Calculated properties

crystal & case & functional & remark & ¹⁷O quadrupole coupling C_Q (eQV_zz/h) [MHz] & asymmetry parameter η of the electric field gradient tensor \\
\hline
amorphous InGaZnO4 & O atom (bonded to 1 In, 1 Ga and 2 Zn; 3.45 Å from the defect) at an O vacancy (charge +2; the missing O was bonded to 1 In, 1 Ga and 1 Zn; nearest metals In at 2.1 Å, Zn at 2.2 Å, Ga at 2.4 Å, Zn at 2.9 Å and Zn at 3.0 Å) & r2SCAN & such values missed their lab check; a learned potential made the glass; the sign means little, as η is near 1 & 1.00 & 0.99 \\